First-principles data

Within PET-OMAD-S (machine-learned potential), ordered TiGa0.25Al0.75 in Cmmm is found to have a compression modulus of 111 GPa.

Within SevenNet-l3i5 (machine-learned potential), TaSbO5 in C2/m is found to have a compression modulus of 186 GPa.

rock-salt vanadium(III) nitride was studied in DFT-PBE, where its compression modulus equals 316 GPa. In the lab, VN (B1, Fm-3m) shows a bulk modulus of 268 GPa (film on MgO substrate, may not reflect bulk value).

MgCdH3F in Amm2 was studied in PET-MAD-S 1.6 (machine-learned potential) (remark: doubtful: the cell is unstable against strain in DFT), where its compression modulus equals 55 GPa.